Calculated properties

[r²SCAN+rVV10 with HSE06 band edges] TaNi2 (001) (I4/mmm) on top of LaGaO3 (100) (Pnma) (remark: this method failed a lab check: a barrier's change between two metals on one substrate): Schottky barrier height for electrons = 1.87 eV, Schottky barrier height for holes = 3.63 eV
[r²SCAN+rVV10 with HSE06 band edges] P63/mmc C(0001) on Pm-3m K3OI(100) (remark: this method failed a lab check: a barrier's change between two metals on one substrate): Schottky barrier height for electrons = 1.65 eV, Schottky barrier height for holes = 0.703 eV
[r²SCAN+rVV10 with HSE06 band edges] PaAs (100) (Fm-3m) on top of RbPrSe2 (10-14) (R-3m) (remark: this method failed a lab check: a barrier's change between two metals on one substrate; 4f levels left out): Schottky barrier height for electrons = 0.393 eV, Schottky barrier height for holes = 2.12 eV
[r²SCAN+rVV10 with HSE06 band edges] Sb(0001) on TiO2-ended SrTiO3(001) (cubic perovskite structure): Schottky barrier height for electrons = 1.13 eV
[r²SCAN+rVV10 with HSE06 band edges] PtGe2 (110) (Pnnm) on top of LaCuOSe (100) (P4/nmm) (remark: this method failed a lab check: a barrier's change between two metals on one substrate): Schottky barrier height for electrons = 1.56 eV, Schottky barrier height for holes = 1.07 eV
[r²SCAN+rVV10 with HSE06 band edges] TaIr3 (110) (Pm-3m) on top of HfGeTe4 (010) (Cmc2_1) (remark: this method failed a lab check: a barrier's change between two metals on one substrate): Schottky barrier height for electrons = 0.330 eV, Schottky barrier height for holes = 0.322 eV
[r²SCAN+rVV10 with HSE06 band edges] Fm-3m HoS(100) on P-4m2 InGaP2(100) [zincblende (110)] (remark: this method failed a lab check: a barrier's change between two metals on one substrate; 4f levels left out): Schottky barrier height for electrons = 1.16 eV, Schottky barrier height for holes = 0.623 eV
[r²SCAN+rVV10 with HSE06 band edges] Ti8C5 (0001) (R-3m) on top of BaCO3 (001) (Pnma) (remark: this method failed a lab check: a barrier's change between two metals on one substrate): Schottky barrier height for electrons = 0.481 eV, Schottky barrier height for holes = 5.78 eV
[r²SCAN+rVV10 with HSE06 band edges] NdTe (100) (Fm-3m) on top of ZrO2 (100) (Pca2_1) (remark: this method failed a lab check: a barrier's change between two metals on one substrate; 4f levels left out): Schottky barrier height for electrons = 0.852 eV, Schottky barrier height for holes = 4.65 eV
[r²SCAN+rVV10 with HSE06 band edges] VN (100) (Fm-3m) on top of CsS (101) (Immm) (remark: this method failed a lab check: a barrier's change between two metals on one substrate): Schottky barrier height for electrons = 0.247 eV, Schottky barrier height for holes = 2.46 eV
[r²SCAN+rVV10 with HSE06 band edges] 1L-PdS2 on a NiAl (110) electrode (remark: the sheet didn't stay whole; this method failed a lab check: a barrier's change between two contacts, against spectra): Schottky barrier height for electrons = 0.693 eV, Schottky barrier height for holes = 1.54 eV
[r²SCAN+rVV10 with HSE06 band edges] Co2MnGe (100) (Fm-3m) on top of Al5C3N (0001) (P6_3/mmc) (remark: this method failed a lab check: a barrier's change between two metals on one substrate): Schottky barrier height for electrons = 0.781 eV, Schottky barrier height for holes = 1.52 eV
[r²SCAN+rVV10 with HSE06 band edges] Ni (111)/CeO2 (111) (fluorite type) interface: Schottky barrier height for electrons = 0.814 eV
[r²SCAN with HSE06 band edges] Cd on CdS(10-10) (remark: this method failed a lab check: a barrier's change between two contacts on one III–V crystal; this method failed a lab check: a barrier's change between two nitrides or other such compounds on Si or Ge): Schottky barrier height for electrons = 0.344 eV, Schottky barrier height for holes = 1.82 eV
[r²SCAN+rVV10 with HSE06 band edges] Re (0001) (P6_3/mmc) on top of MgAl2O4 (111) (Fd-3m) (remark: this method failed a lab check: a barrier's change between two metals on one substrate): Schottky barrier height for electrons = 2.80 eV, Schottky barrier height for holes = 4.47 eV
[r²SCAN+rVV10 with HSE06 band edges] Pm-3m TmTl(110) on P2/c InNbO4(110) (remark: this method failed a lab check: a barrier's change between two metals on one substrate; 4f levels left out): Schottky barrier height for electrons = 0.682 eV, Schottky barrier height for holes = 4.19 eV
[r²SCAN+rVV10 with HSE06 band edges] Cu (001)/Ta2O5 (100) (B-type pentoxide type) interface: Schottky barrier height for electrons = 0.570 eV
[r²SCAN+rVV10 with HSE06 band edges] In (101) (I4/mmm) on top of FeP2 (001) (Pnnm) (remark: this method failed a lab check: a barrier's change between two metals on one substrate): Schottky barrier height for electrons = 0.777 eV, Schottky barrier height for holes = 0.838 eV
[r²SCAN+rVV10 with HSE06 band edges] Cu (100) (Fm-3m) on top of MgGeO3 (110) (C2/c), lattice match 2 (remark: this method failed a lab check: a barrier's change between two metals on one substrate): Schottky barrier height for electrons = 0.707 eV, Schottky barrier height for holes = 3.88 eV
[r²SCAN+rVV10 with HSE06 band edges] R-3m Bi4Se3(0001) on P42/mnm SnO2(101) (remark: this method failed a lab check: a barrier's change between two metals on one substrate): Schottky barrier height for electrons = -0.0400 eV, Schottky barrier height for holes = 2.89 eV
[r²SCAN+rVV10 with HSE06 band edges] Ag (100) (Fm-3m) on top of SrS (100) (Fm-3m), lattice match 2 (remark: this method failed a lab check: a barrier's change between two metals on one substrate): Schottky barrier height for electrons = 1.06 eV, Schottky barrier height for holes = 2.35 eV
[r²SCAN+rVV10 with HSE06 band edges] V3B2 (100) (P4/mbm) on top of BeAl2O4 (100) (Pnma) (remark: this method failed a lab check: a barrier's change between two metals on one substrate): Schottky barrier height for electrons = 3.71 eV, Schottky barrier height for holes = 4.69 eV
[r²SCAN+rVV10 with HSE06 band edges] CuTe (001) (Pmmn) on top of CaGeN2 (001) (I-42d) (remark: this method failed a lab check: a barrier's change between two metals on one substrate): Schottky barrier height for electrons = 2.40 eV, Schottky barrier height for holes = 1.61 eV
[r²SCAN with hybrid band edges] interface between a-Nd0.6Hf0.4O1.7 and 4H-SiC (remark: a learned potential made the glass; this method failed a lab check: barrier for electrons; 4f levels left out): conduction band step from 4H-SiC to Nd0.6Hf0.4O1.7 = 0.259 eV
[r²SCAN+rVV10 with HSE06 band edges] PtTe2 (0001) (P-3m1) on top of InGaP2 (100) (P-4m2) [zincblende (110)] (remark: this method failed a lab check: a barrier's change between two metals on one substrate): Schottky barrier height for electrons = 1.09 eV, Schottky barrier height for holes = 0.691 eV
[r²SCAN+rVV10 with HSE06 band edges] PrMg (100) (Pm-3m) on top of Cu3PSe4 (010) (Pmn2_1) (remark: this method failed a lab check: a barrier's change between two metals on one substrate; 4f levels left out): Schottky barrier height for electrons = 0.535 eV, Schottky barrier height for holes = 0.536 eV
[r²SCAN+rVV10 with HSE06 band edges] WC (10-10) (P-6m2) on top of AlGaAs2 (001) (P-4m2) [zincblende (100)] (remark: this method failed a lab check: a barrier's change between two metals on one substrate): Schottky barrier height for electrons = 0.735 eV, Schottky barrier height for holes = 1.01 eV
[r²SCAN with HSE06 band edges] PdGe on CdTe(110) (remark: this method failed a lab check: a barrier's change between two contacts on one III–V crystal; this method failed a lab check: a barrier's change between two nitrides or other such compounds on Si or Ge): Schottky barrier height for electrons = 0.164 eV, Schottky barrier height for holes = 1.08 eV
[r²SCAN+rVV10 with HSE06 band edges] Pt (111) (Fm-3m) on top of SnO2 (101) (P4_2/mnm) (remark: this method failed a lab check: a barrier's change between two metals on one substrate): Schottky barrier height for electrons = 0.554 eV, Schottky barrier height for holes = 2.30 eV
[r²SCAN+rVV10 with HSE06 band edges] Mo (100) (Im-3m) on top of HfO2 (100) (Pca2_1) (remark: this method failed a lab check: a barrier's change between two metals on one substrate): Schottky barrier height for electrons = 1.59 eV, Schottky barrier height for holes = 4.45 eV
[r²SCAN+rVV10 with HSE06 band edges] Pd (001)/BaF2 (111) (fluorite type) interface: Schottky barrier height for electrons = 4.07 eV
[r²SCAN+rVV10 with HSE06 band edges] Nb2Se3 (10-1) (P2_1/m) on top of Bi12GeO20 (110) (I23), lattice match 2 (remark: this method failed a lab check: a barrier's change between two metals on one substrate): Schottky barrier height for electrons = 1.04 eV, Schottky barrier height for holes = 2.33 eV